| formula | symmetry | functional | calculated Eg [eV] |
|---|---|---|---|
| C7H9NO | P21/c, no. 14 | DFT-HSE06 | 4.05 |